DFT results

We ran r2SCAN+rVV10 on an unsupported (110) nanosheet comprising 7 cationic layers of m-HfO2 (P21/c) (without adsorbed species) (remark: not checked against measurements) and found that its layer-averaged cation Bader charge (cation layer 1, numbered from the side with the higher vacuum level) is 2.57 e, its layer-averaged cation Bader charge (cation layer 2, numbered from the side with the higher vacuum level) is 2.64 e, its layer-averaged cation Bader charge (cation layer 3, numbered from the side with the higher vacuum level) is 2.66 e, its layer-averaged cation Bader charge (cation layer 4, numbered from the side with the higher vacuum level) is 2.65 e, its layer-averaged cation Bader charge (cation layer 5, numbered from the side with the higher vacuum level) is 2.65 e and its layer-averaged cation Bader charge (cation layer 6, numbered from the side with the higher vacuum level) is 2.64 e.

We ran HSE06 + one-dimensional multiphonon theory on the V_Ga defect in InGaZnO4 in P2/m, no. 10 (cation-ordered structure, total magnetic moment 1 μB for q = 0 and 0 μB for q = -1) (remark: one charge is never the lowest (negative U); the same atoms are lower as another defect; the carrier changes its orbital on the way; such values missed their lab check badly, and real capture can be far faster) and found that its σ_n (direct multiphonon, 300 K, q = 0) is 2.6e-17 cm², its σ_n (direct multiphonon, 150 K, q = 0) is 2.3e-17 cm², its σ_n (direct multiphonon, 450 K, q = 0) is 2.5e-17 cm², its nonradiative electron capture coefficient at room temperature, direct multiphonon emission, for a center initially in charge state 0 is 6e-10 cm³/s and its E_a of the electron capture cross section around 300 K, defect initially in charge state 0 is 0.00 eV.

We ran transition-state theory on rev-vdW-DF2//r2SCAN+rVV10 on the reaction O-H* + SiH3Me → O-SiH2Me* + H2 (SiH3Me = methylsilane) on amorphous SiO2 with 4.1 OH per nm² (1.45 nm² cell, gas at 10 Pa) (remark: this method missed its lab check on sticking probabilities; one patch of a glass that a learned potential made; the slab has a lower form) and found that its E_a(from adsorbed state, 250 °C) in the Arrhenius rate law is 1.33 eV, its lg(k/s⁻¹) for the reaction starting from the adsorbed state, 250 °C is -2.0, its log10 k_r (reverse reaction, k_r in s⁻¹) at 250 °C is -11.4 and its log10 γ (γ = reaction probability per collision) at 250 °C is -13.5.

We ran RPBE//rev-vdW-DF2 on the CH3C(O)O/Ru(0001) adsorption system (remark: the same calculation in rev-vdW-DF2 missed its lab check) and found that its ΔE_f (vs. CH4(g), H2O(g), H2(g)) is 2.06 eV.